## WSi2 (I4/mmm), randomly placed Si atoms on W sites, 5.8 per 100 lattice sites, or 17% of the W sites
GGA-PBEsol results
typical W–W NN distance: 3.18 angstrom
typical d_NN(W→Si): 2.58 angstrom
typical Si–Si NN distance: 2.54 angstrom